Relaxed structures from a DFT study of interstitial N at the 30° Shockley partial in C (Fd-3m)

They can include metastable forms and reference structures, such as a clean host or a free molecule. Learned potentials proposed many of the starting structures, and made any amorphous part.

The defect in the dipole's cell (C576N, charge +1), relaxed in r2SCAN:
577
Lattice="13.4648 -12.3769 0.6472 12.7765 12.3769 -0.4994 0 0 10.0687" pbc="T T T"
C 7.854 5.912 -0.188
C 10.813 3.849 -0.062
C 16.619 4.383 -0.065
C 12.256 5.907 -0.06
C 16.609 5.915 -0.08
C 9.327 6.421 -0.125
C 13.71 6.421 -0.052
C 18.053 6.436 -0.12
C 9.341 7.97 -0.12
C 10.814 8.483 -0.059
C 9.402 1.781 -0.026
C 13.776 1.799 0.016
C 10.849 2.308 -0.019
C 15.212 2.32 -0.003
C 15.18 3.86 -0.038
C 12.267 4.366 -0.047
C 13.718 7.961 -0.041
C 15.169 8.471 -0.046
C 10.854 10.03 -0.019
C 15.192 10.01 -0.012
C 12.328 10.546 0.019
C 8.116 -0.292 0.134
C 12.399 -0.262 0.087
C 9.508 0.237 0.076
C 13.832 0.255 0.07
C 8.142 -1.852 0.208
C 6.735 -3.939 0.317
C 6.734 -2.453 0.305
C 19.814 -2.305 0.31
C 21.612 -0.541 0.334
C 5.279 -4.426 0.378
C 19.834 -3.861 0.355
C 21.334 -1.932 0.386
C 3.85 -1.859 0.466
C 3.885 -0.281 0.558
C 2.504 0.251 0.62
C 2.629 1.815 0.74
C 25.877 -0.262 0.759
C 24.457 0.276 0.78
C 4.129 2.316 0.801
C 4.16 3.862 0.86
C 21.659 2.385 1.04
C 21.681 3.915 1.025
C 5.642 4.355 0.972
C 7.118 6.441 1.033
C 8.606 3.84 1.133
C 18.784 4.421 1.13
C 18.78 5.938 1.117
C 6.025 -0.436 1.201
C 7.183 1.744 1.152
C 20.196 1.951 1.202
C 8.638 2.293 1.184
C 17.373 2.343 1.223
C 13.003 3.853 1.224
C 17.349 3.881 1.185
C 10.07 4.362 1.172
C 14.448 4.37 1.218
C 10.061 5.91 1.156
C 14.437 5.908 1.204
C 11.524 6.423 1.19
C 15.883 6.424 1.188
C 11.535 7.969 1.203
C 15.888 7.956 1.194
C 12.998 8.48 1.225
C 14.578 -0.257 1.338
C 11.659 0.251 1.335
C 16.008 0.266 1.317
C 11.594 1.793 1.266
C 15.947 1.811 1.26
C 13.036 2.312 1.26
C 13.032 10.024 1.265
C 14.491 10.538 1.272
C 11.75 -10.533 1.388
C 13.208 -10.023 1.388
C 13.241 -8.48 1.432
C 14.703 -7.973 1.447
C 13.235 -3.858 1.443
C 13.201 -2.318 1.41
C 10.289 -1.815 1.42
C 14.644 -1.801 1.402
C 10.228 -0.272 1.361
C 18.875 -0.214 1.376
N 21.314 0.056 1.391
C 7.347 0.203 1.351
C 10.352 -7.955 1.481
C 10.353 -6.422 1.487
C 14.713 -6.429 1.465
C 11.802 -5.91 1.465
C 16.177 -5.92 1.494
C 11.789 -4.373 1.454
C 16.167 -4.372 1.484
C 8.886 -3.88 1.501
C 17.631 -3.853 1.521
C 8.861 -2.343 1.467
C 17.601 -2.304 1.477
C 19.071 -1.758 1.509
C 19.115 -6.456 1.612
C 7.455 -5.931 1.57
C 7.45 -4.413 1.562
C 6.008 -1.907 1.551
C 20.587 -4.369 1.668
C 4.556 -3.914 1.659
C 4.572 -2.391 1.671
C 20.094 0.507 1.749
C 22.068 -3.87 1.765
C 22.097 -2.313 1.801
C 4.737 0.214 1.791
C 23.581 -1.799 1.882
C 1.782 -0.27 1.859
C 0.364 0.262 1.893
C 23.69 -0.22 2.019
C 4.864 1.765 2.056
C 22.341 0.452 2.256
C 22.397 1.95 2.28
C 6.385 2.246 2.3
C 6.384 3.822 2.281
C 7.857 4.352 2.349
C 20.954 4.438 2.315
C 7.854 5.917 2.329
C 19.479 2.498 2.429
C 19.49 3.969 2.388
C 16.61 5.917 2.437
C 9.324 6.431 2.39
C 18.054 6.438 2.398
C 9.335 7.988 2.402
C 9.394 1.78 2.494
C 13.777 1.8 2.533
C 18.077 1.862 2.496
C 10.845 2.306 2.499
C 15.212 2.321 2.515
C 10.811 3.849 2.455
C 15.181 3.861 2.479
C 12.266 4.366 2.469
C 16.62 4.385 2.452
C 12.255 5.908 2.456
C 13.71 6.422 2.464
C 13.719 7.963 2.474
C 10.808 8.494 2.454
C 15.173 8.474 2.469
C 10.838 10.044 2.5
C 15.204 10.016 2.502
C 12.316 10.551 2.534
C 13.913 -10.547 2.63
C 12.405 -0.261 2.603
C 16.709 -0.243 2.61
C 9.469 0.239 2.607
C 13.837 0.257 2.586
C 18.085 0.285 2.582
C 11.058 -9.975 2.695
C 15.387 -10.034 2.653
C 11.079 -8.452 2.721
C 15.424 -8.491 2.705
C 12.526 -7.954 2.705
C 12.531 -6.419 2.719
C 13.984 -5.91 2.72
C 9.618 -4.382 2.747
C 13.971 -4.371 2.711
C 11.058 -3.862 2.714
C 15.425 -3.858 2.722
C 11.026 -2.324 2.68
C 15.388 -2.317 2.685
C 8.119 -1.834 2.729
C 12.462 -1.804 2.657
C 16.833 -1.79 2.693
C 8.025 -0.301 2.661
C 16.899 -7.989 2.752
C 8.182 -6.427 2.807
C 16.91 -6.436 2.771
C 9.628 -5.911 2.761
C 18.382 -5.926 2.835
C 18.379 -4.361 2.818
C 6.716 -3.896 2.838
C 6.701 -2.352 2.826
C 5.276 -4.416 2.896
C 19.856 -3.831 2.882
C 19.856 -2.252 2.862
C 3.885 -1.858 2.98
C 21.382 -1.75 3.072
C 3.99 -0.301 3.061
C 2.551 0.246 3.117
C 25.86 -0.258 3.276
C 24.439 0.284 3.316
C 20.207 0.491 3.314
C 2.641 1.811 3.25
C 4.135 2.309 3.313
C 21.554 -0.163 3.426
C 4.164 3.86 3.374
C 5.644 4.356 3.487
C 7.119 6.444 3.549
C 20.231 1.963 3.622
C 21.667 2.452 3.551
C 8.603 3.837 3.649
C 21.68 3.951 3.556
C 18.776 5.946 3.647
C 7.161 1.736 3.679
C 8.632 2.287 3.702
C 13.003 3.853 3.74
C 17.344 3.888 3.712
C 10.068 4.361 3.687
C 14.448 4.371 3.734
C 18.778 4.434 3.665
C 10.061 5.91 3.67
C 14.436 5.908 3.721
C 11.525 6.423 3.703
C 15.882 6.423 3.706
C 11.536 7.97 3.715
C 15.886 7.954 3.712
C 13 8.48 3.738
C 18.926 -0.195 3.824
C 11.662 0.251 3.844
C 11.595 1.793 3.781
C 15.939 1.814 3.787
C 13.036 2.312 3.777
C 17.362 2.35 3.751
C 13.034 10.023 3.776
C 14.495 10.538 3.782
C 11.75 -10.524 3.915
C 13.209 -10.02 3.909
C 13.2 -2.317 3.928
C 10.29 -1.814 3.932
C 14.641 -1.8 3.922
C 10.235 -0.271 3.869
C 14.569 -0.256 3.867
C 7.271 0.201 3.935
C 15.99 0.267 3.85
C 13.241 -8.477 3.951
C 14.704 -7.97 3.965
C 10.354 -7.938 4.003
C 10.356 -6.414 4.008
C 14.714 -6.427 3.983
C 11.803 -5.905 3.984
C 16.178 -5.917 4.012
C 11.789 -4.37 3.973
C 16.168 -4.369 4.001
C 8.887 -3.879 4.013
C 13.235 -3.857 3.961
C 17.633 -3.846 4.038
C 8.863 -2.343 3.979
C 17.602 -2.295 3.994
C 19.071 -1.739 4.021
C 19.117 -6.454 4.128
C 7.454 -5.927 4.083
C 7.45 -4.411 4.07
C 20.592 -4.363 4.188
C 4.552 -3.917 4.182
C 4.562 -2.398 4.207
C 5.984 -1.905 4.161
C 22.072 -3.864 4.291
C 22.105 -2.308 4.345
C 23.597 -1.809 4.42
C 1.795 -0.271 4.36
C 4.66 0.219 4.373
C 0.375 0.261 4.394
C 5.971 -0.433 4.523
C 23.693 -0.241 4.566
C 4.844 1.774 4.584
C 22.254 0.319 4.677
C 22.356 1.881 4.752
C 6.378 2.257 4.819
C 6.381 3.824 4.798
C 20.956 4.439 4.837
C 7.856 5.914 4.843
C 19.524 2.384 4.924
C 19.512 3.92 4.902
C 7.857 4.352 4.865
C 9.328 6.424 4.905
C 18.051 6.44 4.919
C 9.341 7.976 4.914
C 9.403 1.781 5.008
C 18.109 1.842 5.003
C 10.849 2.307 5.014
C 15.207 2.322 5.035
C 10.814 3.848 4.97
C 15.178 3.862 4.998
C 12.267 4.365 4.985
C 16.616 4.387 4.972
C 12.257 5.906 4.971
C 16.607 5.918 4.956
C 13.71 6.421 4.98
C 13.719 7.96 4.99
C 10.817 8.483 4.97
C 15.17 8.471 4.986
C 10.859 10.027 5.016
C 15.194 10.01 5.019
C 12.333 10.544 5.049
C 13.921 -10.548 5.143
C 12.397 -0.262 5.123
C 16.756 -0.243 5.114
C 9.509 0.237 5.111
C 13.828 0.256 5.107
C 18.191 0.3 5.075
C 13.774 1.8 5.052
C 11.04 -10.005 5.205
C 15.391 -10.036 5.167
C 11.068 -8.466 5.239
C 15.426 -8.492 5.22
C 12.522 -7.961 5.223
C 12.529 -6.422 5.236
C 13.984 -5.912 5.237
C 13.971 -4.371 5.228
C 11.056 -3.861 5.232
C 15.426 -3.857 5.239
C 11.023 -2.323 5.198
C 15.39 -2.313 5.201
C 8.142 -1.852 5.243
C 12.458 -1.804 5.175
C 16.84 -1.787 5.208
C 8.117 -0.292 5.168
C 16.9 -7.991 5.268
C 8.178 -6.421 5.33
C 16.911 -6.438 5.287
C 9.626 -5.909 5.281
C 9.615 -4.38 5.267
C 18.378 -4.363 5.334
C 6.734 -2.452 5.34
C 18.381 -5.928 5.35
C 5.278 -4.423 5.415
C 6.735 -3.938 5.353
C 19.852 -3.833 5.397
C 19.85 -2.254 5.381
C 3.852 -1.859 5.498
C 21.374 -1.773 5.605
C 3.887 -0.282 5.588
C 2.509 0.251 5.649
C 25.888 -0.264 5.782
C 24.473 0.268 5.815
C 2.632 1.815 5.772
C 4.13 2.316 5.835
C 21.506 -0.215 5.905
C 4.161 3.862 5.894
C 5.643 4.355 6.005
C 21.668 2.401 6.054
C 21.682 3.923 6.066
C 7.119 6.437 6.064
C 6.026 -0.436 6.235
C 7.183 1.743 6.186
C 20.23 1.915 6.181
C 8.638 2.292 6.217
C 8.607 3.838 6.165
C 17.348 3.883 6.223
C 10.071 4.358 6.202
C 18.783 4.423 6.17
C 10.064 5.901 6.184
C 14.437 5.908 6.239
C 18.779 5.94 6.158
C 11.528 6.418 6.22
C 15.883 6.424 6.224
C 11.543 7.96 6.231
C 15.888 7.956 6.229
C 11.594 1.793 6.302
C 15.947 1.812 6.298
C 13.036 2.312 6.296
C 17.373 2.345 6.259
C 13.003 3.853 6.259
C 14.448 4.371 6.253
C 13.004 8.475 6.255
C 13.043 10.018 6.294
C 14.498 10.536 6.303
C 11.757 -10.538 6.421
C 13.212 -10.025 6.42
C 13.2 -2.317 6.445
C 14.642 -1.8 6.437
C 10.228 -0.272 6.397
C 14.576 -0.257 6.376
C 18.89 -0.208 6.367
C 7.347 0.203 6.385
C 11.659 0.251 6.37
C 16.005 0.267 6.355
C 13.242 -8.482 6.467
C 10.352 -7.952 6.518
C 14.704 -7.973 6.481
C 10.354 -6.421 6.525
C 14.713 -6.429 6.5
C 11.802 -5.909 6.5
C 16.176 -5.92 6.528
C 11.789 -4.372 6.49
C 16.166 -4.372 6.518
C 8.886 -3.878 6.537
C 13.235 -3.858 6.478
C 8.861 -2.343 6.502
C 17.597 -2.304 6.51
C 10.288 -1.814 6.455
C 19.054 -1.756 6.538
C 20.215 0.435 6.505
C 19.116 -6.457 6.644
C 7.454 -5.928 6.61
C 7.449 -4.411 6.6
C 17.629 -3.853 6.554
C 6.008 -1.907 6.586
C 20.593 -4.376 6.699
C 4.556 -3.913 6.695
C 4.572 -2.391 6.706
C 22.081 -3.888 6.798
C 22.117 -2.343 6.84
C 4.737 0.213 6.825
C 23.622 -1.832 6.923
C 1.795 -0.272 6.886
C 0.385 0.257 6.917
C 23.759 -0.264 7.042
C 22.376 0.27 7.103
C 4.864 1.764 7.09
C 22.397 1.852 7.242
C 6.385 2.245 7.334
C 6.383 3.818 7.314
C 20.96 4.424 7.348
C 19.508 2.447 7.43
C 19.504 3.938 7.414
C 7.857 4.347 7.382
C 7.855 5.906 7.359
C 9.332 6.41 7.417
C 18.055 6.436 7.435
C 9.348 7.947 7.42
C 9.394 1.78 7.529
C 18.099 1.848 7.518
C 10.845 2.305 7.534
C 10.812 3.847 7.489
C 15.182 3.86 7.515
C 12.266 4.365 7.504
C 16.621 4.383 7.488
C 12.257 5.906 7.49
C 16.61 5.916 7.473
C 13.711 6.421 7.499
C 13.722 7.961 7.509
C 10.823 8.469 7.484
C 15.175 8.474 7.504
C 10.87 10.009 7.525
C 15.207 10.015 7.536
C 12.406 -0.261 7.639
C 16.732 -0.245 7.638
C 9.469 0.239 7.641
C 13.839 0.256 7.623
C 18.128 0.285 7.588
C 13.779 1.799 7.569
C 15.214 2.32 7.55
C 12.34 10.537 7.563
C 13.921 -10.55 7.661
C 11.055 -10.015 7.711
C 15.39 -10.035 7.686
C 15.425 -8.493 7.738
C 12.523 -7.964 7.738
C 13.97 -4.373 7.745
C 11.057 -3.863 7.749
C 11.026 -2.324 7.716
C 15.388 -2.317 7.718
C 12.462 -1.805 7.692
C 16.833 -1.792 7.724
C 8.024 -0.301 7.696
C 11.073 -8.474 7.751
C 16.899 -7.991 7.786
C 8.184 -6.434 7.845
C 12.529 -6.425 7.753
C 16.909 -6.44 7.804
C 9.628 -5.915 7.797
C 13.983 -5.914 7.754
C 9.617 -4.384 7.783
C 18.377 -4.371 7.848
C 15.424 -3.859 7.755
C 8.119 -1.834 7.765
C 18.38 -5.932 7.866
C 5.276 -4.416 7.933
C 6.715 -3.895 7.874
C 19.852 -3.85 7.906
C 6.701 -2.351 7.861
C 19.854 -2.281 7.881
C 3.886 -1.858 8.015
C 21.403 -1.825 8.069
C 3.991 -0.301 8.096
C 2.554 0.246 8.152
C 20.29 0.411 8.219
C 21.611 -0.269 8.272
C 25.901 -0.268 8.294
C 24.504 0.258 8.315
C 2.641 1.81 8.285
C 4.134 2.307 8.348
C 4.163 3.857 8.408
C 21.687 2.376 8.549
C 5.642 4.351 8.521
C 20.269 1.885 8.607
C 21.691 3.907 8.576
C 7.116 6.429 8.58
C 7.16 1.736 8.714
C 8.631 2.287 8.738
C 8.603 3.836 8.685
C 17.351 3.878 8.743
C 10.069 4.358 8.723
C 18.788 4.412 8.692
C 10.062 5.904 8.705
C 18.782 5.934 8.678
C 11.527 6.419 8.741
C 15.882 6.422 8.741
C 15.886 7.953 8.748
C 18.983 -0.221 8.817
C 11.596 1.794 8.817
C 15.95 1.809 8.818
C 13.037 2.312 8.812
C 17.377 2.339 8.779
C 13.003 3.853 8.776
C 14.449 4.37 8.769
C 14.437 5.907 8.756
C 11.54 7.962 8.752
C 13.003 8.477 8.775
C 13.04 10.02 8.813
C 14.497 10.537 8.82
C 11.761 -10.546 8.935
C 13.212 -10.026 8.938
C 10.235 -0.271 8.904
C 14.578 -0.258 8.9
C 11.662 0.251 8.879
C 16.009 0.264 8.88
C 13.241 -8.483 8.984
C 10.354 -7.958 9.032
C 14.703 -7.973 8.998
C 10.355 -6.425 9.04
C 14.712 -6.43 9.017
C 11.802 -5.912 9.017
C 16.176 -5.921 9.045
C 11.789 -4.374 9.007
C 16.166 -4.373 9.034
C 8.887 -3.88 9.047
C 13.235 -3.859 8.995
C 8.863 -2.344 9.013
C 13.201 -2.318 8.963
C 17.6 -2.303 9.019
C 10.29 -1.815 8.966
C 14.644 -1.801 8.956
C 19.069 -1.766 9.035
C 7.27 0.201 8.97
C 7.456 -5.934 9.116
C 7.45 -4.414 9.105
C 17.63 -3.855 9.068
C 19.114 -6.463 9.161
C 20.587 -4.391 9.212
C 4.551 -3.917 9.217
C 4.561 -2.398 9.243
C 5.983 -1.904 9.196
C 22.085 -3.928 9.293
C 22.118 -2.425 9.3
C 23.632 -1.853 9.425
C 1.797 -0.272 9.4
C 4.658 0.219 9.41
C 0.379 0.259 9.431
C 23.793 -0.283 9.518
C 22.415 0.221 9.524
C 5.97 -0.433 9.559
C 4.843 1.774 9.619
C 22.376 1.812 9.766
C 6.38 3.823 9.834
C 6.377 2.257 9.855
C 19.523 3.895 9.926
C 7.856 4.351 9.901
C 20.962 4.414 9.86
C 18.121 1.828 10.033
C 19.535 2.342 9.955
C 16.778 -0.248 10.144
C 18.231 0.295 10.104
C 13.919 -10.55 10.177
C 11.042 -10.026 10.23
C 15.39 -10.037 10.202
C 11.023 -2.324 10.232
C 15.394 -2.314 10.235
C 12.459 -1.805 10.209
C 16.848 -1.79 10.239
C 11.065 -8.479 10.268
C 15.425 -8.494 10.254
C 12.52 -7.968 10.255
C 16.898 -7.993 10.302
C 12.527 -6.426 10.269
C 16.908 -6.443 10.321
C 9.627 -5.916 10.312
C 13.983 -5.914 10.271
C 9.615 -4.384 10.299
C 13.971 -4.372 10.262
C 11.055 -3.863 10.265
C 15.427 -3.858 10.273
C 8.181 -6.435 10.358
C 18.376 -5.936 10.384
C 18.37 -4.379 10.366
